Calculated properties

Task: estimate the PBE0 result for the complex formed by interstitial Li and a Hf monovacancy in monoclinic HfO2 (P2_1/c) (remark: the atom fills the vacancy; v_Hf(-4) may not be converged).
Answer: binding energy of the complex for V_Hf⁴⁻ + Li_i⁺ -> (V_Hf-Li_i)³⁻ (positive = bound) 3.92 eV

Task: estimate the r2SCAN result for F on O's site next to interstitial H in monoclinic ZrO2 (P21/c).
Answer: binding energy of the complex for F_O⁺ + H_i⁺ -> (F_O-H_i)²⁺ (positive = bound) -0.11 eV and binding energy of the complex for F_O⁺ + H_i⁻ -> (F_O-H_i)⁰ (positive = bound) 0.38 eV